DFT results

Mg on Hf's site next to Ti on Hf's site in HfZrO4 (Pc) (polar orthorhombic phase, Hf and Zr in alternate (001) planes, charge -1, spin 1/2, about C1 symmetry, nucleus: Zr with 7 O at 2.03 to 2.29 Å, 2.29 Å from the atom with the most spin) was studied in HSE06 (remark: this charge is never the stable one), where its quadrupole coupling eQVzz/h of ⁹¹Zr equals -43.2 MHz, its field-gradient asymmetry η equals 0.74, its net spin on the atom (in its Voronoi cell) equals -0.010 electrons, its net s spin on the atom (in its PAW sphere) equals -0.002 electrons and its net d spin on the atom (in its PAW sphere) equals -0.008 electrons. The complex formed by an O self-interstitial and Nb replacing Zr in monoclinic ZrO2 (charge 0, spin 1/2, about C1 symmetry, nucleus: Zr with 7 O at 2.06 to 2.30 Å, 3.13 Å from the atom with the most spin) was studied in DD-PBE0 on HSE06 geometries (remark: this charge is never the stable one; the sign means little, as η is near 1), where its quadrupole coupling eQVzz/h of ⁹¹Zr equals 22.1 MHz.